reaction C2* → 2 C* on Si-terminated ZrSi2(021) (axes c < a < b) by r²SCAN+rVV10//rev-vdW-DF2 (remark: not checked against measurements) => reaction energy relative to isolated adsorbed species, without coadsorbate interactions -0.58 eV
reaction SiClOCH(CH2N(CH3)2)(CH3)* → SiOCH(CH2N(CH3)2)(CH3)* + Cl* on Ni/Si-terminated NiSi(010) (axes b < a < c) by RPBE//rev-vdW-DF2 (remark: not checked against measurements) => reaction energy relative to isolated adsorbed species, without coadsorbate interactions -0.34 eV
bond scission of adsorbed CHNH₂ that gives CNH₂* and H* on molybdenum (321) by RPBE//rev-vdW-DF2 (remark: not checked against measurements) => reaction energy relative to isolated adsorbed species, without coadsorbate interactions -0.57 eV
p-OSG (SiCOH) with 2 CH3 per 3 Si (cell composition Si₂₇C₁₈O₄₅H₅₄), reaction Si-O + NH3 → Si-NH2 + H-O of one molecule with one Si-O bond, mean over 3 typical bonds by PBE0-D3(BJ) on r²SCAN+rVV10 geometries (remark: the same calculation in r2SCAN+rVV10 missed its lab check on reaction energies; the glass is a bond-switching model) => reaction energy ΔE referenced to the isolated molecule and the bare glass, negative if favorable 0.54 eV
hydroxylated monoclinic ZrO₂(-111) with 4.5 bridging OH nm⁻², reaction O-H* + Ru(tmm)(CO)3 → O-Ru(CO)3(tmm·H)* (Ru(tmm)(CO)3 = tricarbonyl(trimethylenemethane)ruthenium) at a full inhibitor layer of butanal (bound by butanal + H* → C4H9O*; 3.0 per nm²), less one molecule per cell,, 1.33 nm² cell by optB88-vdW//r²SCAN+rVV10 (remark: not checked against measurements) => energy change of reaction from isolated reactants to adsorbed products -0.70 eV
dissociation of adsorbed AlH(CH₃)₂F into adsorbed AlH(CH₃)F and CH₃ on the Al-terminated RuAl(100) surface by r²SCAN+rVV10//rev-vdW-DF2 (remark: this method puts whole depositions too far uphill) => reaction energy relative to isolated adsorbed species, without coadsorbate interactions 0.15 eV
bare TiN(100) surface, reaction InMe3 → C3H8In* + H* (by C-H scission, with the H going to the surface's N; InMe3 = trimethylindium), 1.16 nm² cell by optB88-vdW//r²SCAN+rVV10 (remark: not checked against measurements) => energy change of reaction from isolated reactants to adsorbed products 0.00 eV
mono-Cl-terminated Ge(100)-(2×1) (one Cl bonded to each dimer atom), etch step (*Ge)2GeCl2 → the surface without it + GeCl2(g) (GeCl2 leaving; once the site has reacted with 1 HCl), 1.28 nm² cell by r²SCAN+rVV10 (remark: this method missed its lab check on desorption; includes the strain of a crowded layer) => overall reaction energy to the desorbed products 1.83 eV, desorption energy of the product molecule 0.64 eV
amorphous Si₃N₄, surface groups: 4.3 NH₂/nm² + 4.3 NH/nm², reaction Hacac → acac* + H* (by O-H scission, opening one of the surface's Si-N bonds; Hacac = acetylacetone (enol)), 1.16 nm² cell by HSE06-D3(BJ)//r²SCAN+rVV10 (remark: not checked against measurements; its edge-sharing tetrahedra may be unusually reactive; one patch of a glass that a learned potential made; the slab has a lower form) => energy change of reaction from isolated reactants to adsorbed products -0.65 eV
a-SiO₂ with an OH site density of 4.1 sites/nm², reaction [C5H13O2Si]* + Ru(PhEt)(Et-chd) → [C5H13O2Si]Ru(PhEt)* + Et-chd (Ru(PhEt)(Et-chd) = (1-ethyl-1,4-cyclohexadiene)(ethylbenzene)ruthenium) at a full inhibitor layer of trimethoxy(propyl)silane (bound by Si(nPr)(OMe)3 + H* → SiC5H13O2* + CH4O; 2.8 per nm²), 1.45 nm² cell by HSE06-D3(BJ)//r²SCAN+rVV10 (remark: not checked against measurements; one patch of a glass that a learned potential made; the slab has a lower form) => E(separated products) − E(separated reactants) 2.46 eV
decomposition of chemisorbed or physisorbed AlH(CH₃) to surface-bound Al(CH₃) and H on Al/Co-terminated CoAl(110) by rev-vdW-DF2 (remark: this method puts whole depositions too far uphill) => reaction energy relative to isolated adsorbed species, without coadsorbate interactions -0.12 eV
the reaction W(CH3)2* + H* → W(CH3)* + CH4* on W(110) by RPBE//rev-vdW-DF2 (remark: this method puts whole depositions too far uphill) => reaction energy relative to isolated adsorbed species, without coadsorbate interactions 0.55 eV
bare Pt(111) surface, reaction Mo(cht)(CO)3 → Mo(cht)(CO)2* + CO* (Mo(cht)(CO)3 = tricarbonyl(cycloheptatriene)molybdenum), 1.07 nm² cell by optB88-vdW//r²SCAN+rVV10 (remark: not checked against measurements; its electronic state is in doubt) => reaction energy to the adsorbed products relative to the separated reactants (annealed surface) -3.41 eV
fragmentation of surface-bound MoO(NH)Cl₄ into surface-bound MoOCl₄ and NH on the (001) face of beta-Mo₂N terminated by molybdenum and nitrogen by RPBE//rev-vdW-DF2 (remark: this method puts whole depositions too far uphill) => reaction energy relative to isolated adsorbed species, without coadsorbate interactions -2.58 eV
mono-Cl-terminated Si(100)-(2×1) (one Cl bonded to each dimer atom), etch step (*Si)SiCl3 + *Si-Cl → *Si-*Si + SiCl4(g), where the two that stay were already bonded before the step (SiCl4 leaving, with a neighbour's Cl; once the site has reacted with 2 HCl), 1.18 nm² cell by HSE06-D3(BJ)//r²SCAN+rVV10 with a ωB97M-V cluster correction (remark: not checked against measurements; includes the strain of a crowded layer) => reaction energy with the products still adsorbed 0.79 eV
reaction Al(CH3CH(CH2)CH3)2(Cp)* → Al(CH3CH(CH2)CH3)(Cp)* + CH3CH(CH2)CH3* on Al-terminated Al3Ti(110) by RPBE//rev-vdW-DF2 (remark: this method puts whole depositions too far uphill) => reaction energy relative to isolated adsorbed species, without coadsorbate interactions -0.37 eV
the reaction CHCCHC* → CCHCC* + H* on Ru(10-15) by RPBE//rev-vdW-DF2 (remark: not checked against measurements) => reaction energy relative to isolated adsorbed species, without coadsorbate interactions -0.01 eV
*CH₃C(O)NCH₂ + *O → *CH₃C(O)NCH + *OH on Co(0001) by r²SCAN+rVV10//rev-vdW-DF2 (remark: not checked against measurements) => reaction energy relative to isolated adsorbed species, without coadsorbate interactions 0.02 eV
Al–ligand bond cleavage in Al(CH₃CH(CH₂)CH₃)2* yielding Al(CH₃CH(CH₂)CH₃)* and CH₃CH(CH₂)CH₃* on the Al/Ni-terminated NiAl(110) slab by r²SCAN+rVV10//rev-vdW-DF2 (remark: this method puts whole depositions too far uphill) => reaction energy relative to isolated adsorbed species, without coadsorbate interactions 0.24 eV
reaction SiF* + H* → HF* + Si* on Ru/Si-terminated CsCl-type RuSi(110) by r²SCAN+rVV10//rev-vdW-DF2 (remark: not checked against measurements) => reaction energy relative to isolated adsorbed species, without coadsorbate interactions 2.02 eV
the reaction MoO(OH)Br2* + H* → MoOBr2* + H2O* on Si-terminated hexagonal MoSi2(10-11) by RPBE//rev-vdW-DF2 (remark: this method puts whole depositions too far uphill) => reaction energy relative to isolated adsorbed species, without coadsorbate interactions 0.16 eV
the reaction Al(dmap)* → Al* + dmap* on Cu(111), dmap: 1-dimethylamino-2-propoxide by rev-vdW-DF2 (remark: this method puts whole depositions too far uphill) => reaction energy relative to isolated adsorbed species, without coadsorbate interactions 1.74 eV
PO* dissociation to O* and P* on the Si-terminated CoSi₂(111) surface by r²SCAN+rVV10//rev-vdW-DF2 (remark: not checked against measurements) => reaction energy relative to isolated adsorbed species, without coadsorbate interactions 0.53 eV
bond scission of adsorbed CH₃CHC(O)CHCCC that gives CH₂CHC(O)CHCCC* and H* on iridium (211) by RPBE//rev-vdW-DF2 (remark: not checked against measurements) => reaction energy relative to isolated adsorbed species, without coadsorbate interactions -0.29 eV
surface reaction CO₂* → CO* + O* on the Si-terminated MnP-type RhSi(011) surface (axes b < a < c) by r²SCAN+rVV10//rev-vdW-DF2 (remark: not checked against measurements) => reaction energy relative to isolated adsorbed species, without coadsorbate interactions 0.52 eV
clean C54-TiSi₂(001) surface, reaction Ru(cymene)(chd) → Ru(chd)* + cymene* (Ru(cymene)(chd) = (1,3-cyclohexadiene)(p-cymene)ruthenium), 1.57 nm² cell by r²SCAN+rVV10 (remark: not checked against measurements; other bonds change too; the slab has a lower form) => reaction energy to the adsorbed products relative to the separated reactants (annealed surface) -3.48 eV
formation of CH₃CH(CH₃)CH₃* and Al* from Al(CH₃CH(CH₂)CH₃)* and H* on the Al/Sc-terminated (111) surface of Al₃Sc by RPBE//rev-vdW-DF2 (remark: this method puts whole depositions too far uphill) => reaction energy relative to isolated adsorbed species, without coadsorbate interactions 0.04 eV
bare WC(0001), ending in W, reaction MoCl5 → MoCl4* + Cl* at a full inhibitor layer of aniline (bound by aniline → C6H6N* + ½ H2; 3.4 per nm²), 0.88 nm² cell by optB88-vdW//r²SCAN+rVV10 (remark: not checked against measurements; other bonds change too) => energy change of reaction from isolated reactants to adsorbed products -4.20 eV
the reaction Si3H8* → SiH3SiH2SiH2* + H* on Si-terminated tetragonal WSi2(112) by optB88-vdW//rev-vdW-DF2 (remark: not checked against measurements) => reaction energy relative to isolated adsorbed species, without coadsorbate interactions -1.23 eV
amorphous SiO_x (x = 1.75) in a supercell of composition Si₄₀O₇₀, reaction Si-O + NH3 → Si-NH2 + H-O of one molecule with one Si-O bond, at one 1.63 Å bond picked for a low product, with the attacked Si bonded to 4 O, and the leaving O to 2 Si at an angle of 139° to the bond by PBE0-D3(BJ) on r²SCAN+rVV10 geometries (remark: the same calculation in r2SCAN+rVV10 missed its lab check on reaction energies; the glass is a bond-switching model) => reaction energy ΔE referenced to the isolated molecule and the bare glass, negative if favorable -0.22 eV
otherwise bare In₀.₂₅Ga₀.₇₅N(10-10), reaction CH3* + H* → CH4(g) (recombinative desorption) at two bonded surface atoms (Ga-CH3 and N-H), 1.39 nm² cell by HSE06-D3(BJ)//r²SCAN+rVV10 (remark: not checked against measurements; one random arrangement of the alloy) => reaction energy with products at infinite separation 1.68 eV, ΔE_r to the adsorbed product state, prior to desorption 1.39 eV, desorption energy E_des (gaseous product) 0.29 eV
amorphous HfO2 with 6.7 OH per nm², reaction [C6H5N]H* + Hf(NMe2)4 → [C6H5N]Hf(NMe2)3* + HNMe2 (Hf(NMe2)4 = tetrakis(dimethylamido)hafnium) at a full inhibitor layer of aniline (bound by aniline + OH* → C6H6N* + H2O; 4.2 per nm²), 1.19 nm² cell by rev-vdW-DF2//r²SCAN+rVV10 (remark: not checked against measurements; one patch of a glass that a learned potential made) => E(separated products) − E(separated reactants) 1.21 eV